According to r2SCAN, CaCu$_6$Si$_2$ in #123 has a 11 component of the elastic stiffness tensor in Voigt notation of 211 GPa, a 12 component of the elastic stiffness tensor in Voigt notation of 32.1 GPa, a 13 component of the elastic stiffness tensor in Voigt notation of 98.5 GPa, a 33 component of the elastic stiffness tensor in Voigt notation of 193 GPa, a 44 component of the elastic stiffness tensor in Voigt notation of 80.2 GPa and a 66 component of the elastic stiffness tensor in Voigt notation of 22.4 GPa.
According to r2SCAN, Pt$_5$Zn$_2$Al in #55 has a L* value of 85, an a* (CIELAB colour) of 0.00, a CIELAB yellow-blue coordinate b* of 5 and a metric chroma C*$_{ab}$ of 5.
At the HSE06 level, Ac$_2$FeNpO$_8$ in #2 shows a computed minimum vertical gap between the valence and conduction bands of 2.29 eV and a computed E$_g$^SOC of 2.13 eV.
According to r2SCAN, ZrTiCu$_2$Ge$_4$ in #99 has a reflectance at a wavelength of 450 nm of 51 %, a reflectance at a wavelength of 550 nm of 56 %, a reflectance at a wavelength of 633 nm of 54 % and a reflectance at a wavelength of 650 nm of 54 %.
According to r2SCAN+rVV10, the 121Sb Mössbauer effect in Na$_3$PtSb$_2$ in #71 has a Sb Mössbauer shift δ (w.r.t. InSb) of 0.26 mm/s, a quadrupole coupling eQV_zz at the Sb site of -13.38 mm/s, a main component V$_{zz}$ of the EFG tensor at Sb of 30.5 ×10²¹ V/m² and an asymmetry parameter η of the Sb EFG tensor of 0.37.
At the r2SCAN level, LaNiPdSn$_2$ in #129 shows an ε″ (interband, 3 eV) of 10 and an ε″ (interband, 5 eV) of 8.5.
According to r2SCAN shifted to the HSE06 gap, CdBeS$_2$ in #115 has a refractive index in the long-wavelength limit of 2.29, a clamped-ion dielectric permittivity ε(∞) of 5.24, an optical constant n at 589 nm of 2.38, an optical anisotropy Δn in the long-wavelength limit of 0.090, a birefringence Δn at 589 nm of 0.098 and a V$_d$ of 19.
According to r2SCAN+rVV10 shifted to the HSE06 gap, C12H8Br2N2O2 in P21/c has an index of refraction for b-polarized light (589 nm) of 1.75, an index of refraction at 589 nm for light polarized perpendicular to the ab-plane of 2.03 and a refractive index along the a axis at 589 nm of 2.20.
According to r2SCAN+rVV10, RbAu$_3$Se$_2$ in #164 has a computed minimum vertical gap between the valence and conduction bands of 2.04 eV and a computed E$_g$^SOC of 1.30 eV.
At the r2SCAN level, TlAg(CO$_3$)$_2$ in #148 shows an average volume per atom of 12.3 Å³ per atom.
According to r2SCAN+rVV10, Na2TlNbSe4 in Fmm2 has an average volume per atom of 27.0 Å³ per atom.
According to r2SCAN, Na$_3$Ag$_3$W$_2$O$_6$F$_6$ in #148 has a m$_h$* (ab plane) of 4.4 mₑ.
At the r2SCAN level, BaRhZnIn in #160 shows an average volume per atom of 26.2 Å³ per atom.
At the r2SCAN level, Y$_2$BiRuO$_8$ in #65 shows an E$_{hull}$ of 96 meV per atom, an atomization energy per atom of 5.45 eV per atom, a ρ of 6.25 g/cm^3 and a heat of formation with spin-orbit effects included of -2.120 eV per atom.
At the r2SCAN level, Nb$_6$RuIr in #200 shows a D(E$_F$) with spin-orbit interaction of 0.52 per eV per atom and a cohesive energy with SOC of 6.70 eV per atom.
At the r2SCAN level, YPd$_4$ in #74 shows a shortest Pd–Pd distance of 2.64 Å and a shortest Y–Pd bond length of 2.84 Å.